Simulation summary

fluorinated m-HfO₂(1̄11) slab with F coverage of 18.3 nm⁻², one impact of a neutral 75 eV Ar atom, incident along the normal, on a line that passes 1.14 Å from F 1.0 Å above the top and 1.30 Å from Hf 0.5 Å below the top, slab at 0 K by r²SCAN molecular dynamics (remark: one trajectory, not a mean) → highest single-atom fluorine recoil energy in the target 11.63 eV